Q: What does r2SCAN give for the Hᵢ⁰ defect in CdZn₃Te₄ (No. 115) (periodic cell with 32 atoms)?
A: The largest shift of a host atom is 0.513 Å.

Task: estimate the r2SCAN result for the Oᵢ⁰ defect in InP (indium phosphide) (periodic cell with 32 atoms).
Answer: largest shift of a host atom 0.525 Å

Task: estimate the r2SCAN result for the Ptᵢ⁰ defect in BaPt₂Zn₂ (No. 139) (periodic cell with 25 atoms).
Answer: largest shift of a host atom 0.528 Å

Q: What does r2SCAN give for the Liᵢ⁰ defect in LiVO₂ (No. 141) (periodic cell with 32 atoms)?
A: The largest shift of a host atom is 0.479 Å.

Q: What does r2SCAN give for a neutral Sr interstitial in Sr4N2BrI (R-3m) (32-atom cell)?
A: The largest shift of a host atom is 0.355 Å.

Q: What does r2SCAN give for the Hᵢ⁰ defect in Zr₃Mo₃N₄ (No. 155) (periodic cell with 40 atoms)?
A: The largest shift of a host atom is 0.033 Å.

Task: estimate the r2SCAN result for the Wᵢ⁰ defect in YWN₃ (No. 63) (periodic cell with 30 atoms).
Answer: largest shift of a host atom 0.945 Å

Task: estimate the r2SCAN result for the Liᵢ⁰ defect in thiospinel Sc₂MnS₄ (periodic cell with 28 atoms) (remark: not the ground state).
Answer: largest shift of a host atom 1.833 Å

Task: estimate the r2SCAN result for the Seᵢ⁰ defect in Y₈Si₃Te₃Se (No. 166) (periodic cell with 30 atoms).
Answer: largest shift of a host atom 0.029 Å

Task: estimate the r2SCAN result for the V_P⁰ defect (site 2 of 7) in Ga₄B₃P₇ (No. 8) (periodic cell with 42 atoms).
Answer: largest shift of a host atom 0.465 Å

Q: What does r2SCAN give for the Pᵢ⁰ defect in Ga₆Al₂P₅As₃ (No. 6) (periodic cell with 32 atoms)?
A: The largest shift of a host atom is 1.086 Å.

Q: What does r2SCAN give for the Baᵢ⁰ defect in Ba₂MgZn₃Ga₄ (No. 115) (periodic cell with 30 atoms)?
A: The largest shift of a host atom is 1.214 Å.